First-principles data

O-vacancy center plus extra H in the near-interface region of the Al₂O₃/Ge(001) structure, a-Al₂O₃, 0.4 Å from interface 1 = upper Ge(001) surface in contact with Al₂O₃ by HSE06 (remark: one site in one model; includes a wider rearrangement of the stack; not checked against measurements) => E(products) − E(reactants) for passivation by atom exchange with molecular H₂, with εF at germanium midgap -0.92 eV
amorphous In-Ga-O with In:Ga = 1:1, O atom (bonded to 2 In and 1 Ga; 3.89 Å from the defect) at an O vacancy (charge +2; the missing O was bonded to 1 In and 2 Ga; nearest metals Ga at 1.9 Å, Ga at 2.1 Å, In at 2.4 Å, In at 3.4 Å and In at 3.6 Å) by r2SCAN (remark: such values missed their lab check; a learned potential made the glass; the sign means little, as η is near 1) => ¹⁷O quadrupolar coupling constant C_Q 4.52 MHz, ηQ 0.99
intermediate in the aqueous cleavage of the Si-N bond of Si(OH)3-NHSiH3 (a cluster model of silicon nitride) by acid hydrolysis with H3O⁺, no further explicit waters, etchant at 1 mol/L, associative path; at this point: adduct by B3LYP-D4/C-PCM => distance between the central Si and the leaving N 1.890 Å
regular gallium–oxygen bond near the interface of HfO₂ on GaN(0001), 0.0 Å into the GaN from interface 1, the Ga face, (0001), of GaN against HfO2, total charge 0, reaction: among the atoms of Ga-O + H2, a step that breaks O-Hf, O-Hf, Hf-O, Hf-O, Hf-H, Hf-O, O-Hf and H-H and forms O-H, O-Hf, Hf-O, O-Hf, Hf-O, Hf-O, Hf-H and Hf-O by HSE06 (remark: one path at one site in one model; may include a change elsewhere in the stack; not checked against measurements) => energy difference between final and initial states, E_f − Ei -0.22 eV
Y₂O₃(111) (bixbyite, Ia-3, fluorinated surface, 3.1 F/nm²), reaction Y(OCH3)* + F* + Si(CH3)3(OCH3)(g) → Y(OCH3)2* + SiF(CH3)3(g) at a top Y atom (originally bonded to 3 O and 3 F), surface area of 1.94 nm² per cell by HSE06-D3(BJ)//r²SCAN+rVV10 (remark: not checked against measurements) => ΔE of ligand uptake -0.03 eV
monoclinic ZrO2 (P21/c), Nb on Zr's site next to Si on Zr's site, charge 0, C1 symmetry, local vibrational mode: the 2nd highest of 2, mainly a stretch of O-Si by RPBE at r²SCAN's lattice (remark: its lab check passed, but had no case like this) => harmonic wavenumber 842 cm⁻¹
gas-phase silylation Ni(tmeda)Cl2 + SiH2Cl2 → Ni(SiHCl2)(tmeda)Cl + HCl, tmeda: tetramethylethylenediamine by ωB97M-V//ωB97X-D3(BJ) (ωB97X-V for some structures) => Eckart tunneling enhancement factor at 100 °C for the highest TS of the reaction on the triplet surface 1, Eckart tunneling enhancement factor at 200 °C for the highest TS of the reaction on the triplet surface 1, Eckart tunneling enhancement factor at 300 °C for the highest TS of the reaction on the triplet surface 1, Eckart tunneling enhancement factor at 400 °C for the highest TS of the reaction on the triplet surface 1
clean W(110) surface, C atom (in C8H21N2Si; bonded to 3 H and C; one of 3 alike) of reacted SiH2(NEt2)2 (split into C8H21N2Si (on W) and H (on W)), adsorbate coverage of 0.67 per nm² by r²SCAN on r²SCAN+rVV10 geometries (remark: other products may be lower; the hole is probably overscreened in this small cell; a charge-transfer final state, so the main line may lie higher) => Bader charge of C with the core hole (hole charge included) -1.10 e, ΔN_Bader of the adsorbate (core-hole state minus ground state, overestimates charge transfer) 0.57
wurtzite CdSe (P63mc) with I on 6.25% of the Se sites (1.1×10²¹ cm⁻³), periodic array of neutral dopants, at the undoped r2SCAN+rVV10 lattice, no spin-orbit coupling by r2SCAN (remark: not checked against measurements) => Fermi velocity relative to that of the undoped band, corrected for supercell zone folding 0.99, band-unfolding weight on the Fermi surface 95 %, I-derived fraction of the band at the Fermi level EF 2.5 %, contribution of the replaced host atom to the band at the Fermi surface before doping 3.4 %
rhombohedral perovskite LaAlO₃, Caᵢ migration, path: the lowest for long-range travel along one line, charge +2 by PBEsol (remark: rough, as the host's stress is far from linear; a rival form or path lies close; an unconfirmed saddle; not checked against measurements) => lowest principal value of the elastic dipole difference, saddle point minus orientation-averaged ground state (positive = expansive) -11.5 eV, ΔP2 (ΔP1 ≤ ΔP2 ≤ ΔP3), principal values of the saddle-point elastic dipole minus the orientation-averaged ground-state dipole, positive = expansive -0.1 eV, largest principal value of the saddle-point elastic dipole tensor relative to the orientationally averaged ground-state dipole tensor (positive for lattice expansion) 23.8 eV
second saddle point on the path by which water cleaves the Ga–As bond of the GaAs model compound Ga(OH)₂(H₂O)-AsH₂ in aqueous solution, no further explicit waters, etchant at 1 mol/L, hydrolysis; at this point: Ga-As breaks by B3LYP-D4/C-PCM => distance between the central Ga and the leaving As 2.920 Å, imaginary frequency magnitude 78 cm⁻¹
reactant adduct in the vapor-phase protolysis step Ta(CH₃)₃Cl₂ + HBr → Ta(CH₃)₂BrCl₂ + CH₄, calculated as a singlet by PW6B95-D3(BJ)//ωB97X-D3(BJ) (remark: not checked against measurements) => enthalpy relative to the separated reactants at 298 K -12.1 kJ/mol
V_Ge near the SiO₂/Si₀.₅Ge₀.₅(001) interface with Si₀.₅Ge₀.₅ coherently strained to Si, interface 2, 9.0 Å into the Si₀.₅Ge₀.₅, site coordinated by 2 Ge and 2 Si, Fermi level at the valence-band maximum of Si₀.₅Ge₀.₅, relative to Ge by HSE06 (remark: one site in one model; a nearby site is lower; a lower state of another sort isn't counted; not checked against measurements) => formation energy (q = 0) 3.37 eV
the reaction Hf(N(CH3)2)(Cp)* → Hf(Cp)* + N(CH3)2* on Hf/N-terminated HfN(100) by harmonic transition-state theory on RPBE//rev-vdW-DF2 => log10 kf(200 °C) in s⁻¹ -3.1, log10 kf(300 °C) in s⁻¹ -0.3, log10 kf(400 °C) in s⁻¹ 1.7, 300 °C reverse rate constant per site at unit coverages, log10(k/s⁻¹) 1.9
amorphous Ga-Zn-O with Ga:Zn = 2:1, Ga atom (neighbours O at 1.82, 1.84 and 1.88 Å; H at 1.58 Å; nearest metal Zn at 2.90 Å; 1.58 Å from the defect) at an O vacancy with one H 4.1 Å away (charge -1; as H on metal; the missing O was bonded to 2 Ga and 1 Zn; the metals nearest to the vacant site are Zn at 1.3 Å, Ga at 1.4 Å, Ga at 2.5 Å, Ga at 3.3 Å and Ga at 3.7 Å) by HSE06 on r²SCAN geometries (remark: such values missed their lab check; a learned potential made the glass; metals trap two of the electrons; includes a lasting rearrangement of the glass) => ⁷¹Ga quadrupole coupling constant (C_Q) 10.8 MHz, ηQ 0.72
clean C54 TiSi₂(001) surface, C atom (bonded to 3 H and Si; one of 3 alike) of intact adsorbed SiMe3(NMe2), adsorbate coverage of 0.64 per nm² by PBEsol ΔSCF on r²SCAN+rVV10 geometries (remark: not checked against measurements; the thin slab distorts; the surface is metastable, as it has a lower form; a bond of the surface opens; the hole is probably overscreened in this small cell; a charge-transfer final state, so the main line may lie higher) => core-level C 1s binding-energy shift (relative to C bonded to 3 H and Si in gaseous SiMe3(NMe2), after adding the adsorbate-free surface's work function) -0.41 eV
homogeneous gas reaction in which MoOF₄ and Al(C₂H₅)₃ swap ligands to yield MoO(C₂H₅)F₃ and Al(C₂H₅)₂F by ωB97X-D3(BJ) => distance between the newly bonded Mo and C atoms in the first product 2.11 Å, BO_Mayer(Mo–C) of the new bond in product 1 1.04, Hirshfeld charge of Mo in the first product 1.02 e, d(Al–F) of the new bond in the second product 1.67 Å, Al–F Mayer bond order in the second product (new bond) 1.06, Hirshfeld charge of the aluminum atom in the second product 0.63 e
zinc-blende SiGe, interstitial chromium (Crᵢ), an ordered alloy, charge +1, spin 5/2, about Td symmetry, nucleus: Cr with 4 Si at 2.51 Å and 6 Ge at 2.81 to 2.82 Å, part of the defect and with the most spin by DD-PBE0 on HSE06 geometries => net spin within the atom's Voronoi cell 3.843 electrons
NH₂/H-terminated AlN(10-10) (one NH₂ on each surface Al, one H on each surface N), band of the Al-N stretch of NH2 bonded to Al and Hf (2 modes per cell) at the reacting site after the step N-H* + N-Hf(NH2)3* → (N)2Hf(NH2)2* + NH3 (earlier: HfCl4 binds at N-H and loses Cl as HCl, then NH3 replaces the grafted group's Cl with NH2, releasing HCl (three times)), in-plane cell area of 0.9 nm² by PBEsol (remark: the product may have lower forms) => harmonic vibrational frequency (intensity-weighted average) 614 cm⁻¹
single C_Al defect 2.9 Å beneath the Al-terminated NiAl(100) surface by rev-vdW-DF2 (remark: this method missed its lab check on pure metals; metastable, as a structure with a displaced host atom lies lower; reference state: a host atom moved far off its site; reference state: metastable, as a structure with a displaced host atom lies lower) => energy of segregation from the corresponding site 5.7 Å deep to this site (negative if favorable) -0.38 eV
reaction ScCp2Cl* + SiH3* → ScCp2* + SiH3Cl* on Sc/Si-terminated ScSi(010) (axes c < a < b) by RPBE//rev-vdW-DF2 => activation barrier from reactants adsorbed at infinite separation 1.64 eV
hexagonal La₂O₃ (P-3m1), nitrogen on the oxygen site (NO), overall spin moment 1 μB when the defect charge is +2, 0 μB when it is +1 by HISS + one-dimensional multiphonon theory with HSE06 coupling (remark: one charge is never the lowest (negative U); other routes probably dominate; depends on where the coupling is taken; such values missed their lab check badly, and real capture can be far faster) => electron-capture cross section of the +2 charge state at 300 K, direct multiphonon process 9.1e-23 cm²
extra Be atom in organosilicate glass (SiCOH) whose bridges are one-quarter CH₂, charge state q = +2, electron chemical potential at midgap, average over the cells' most stable sites by r²SCAN+rVV10 on r²SCAN geometries (remark: not checked against measurements; the glass is a bond-switching model) => solution energy relative to bulk Be 2.02 eV, solution energy relative to a free Be atom -1.87 eV
GaN, cadmium on the gallium site complexed with boron on the gallium site (CdGa–BGa), charge -1, C1 symmetry, local vibrational mode: the highest of 7, mainly a stretch of N-B by RPBE at r²SCAN's lattice => harmonic wavenumber 842 cm⁻¹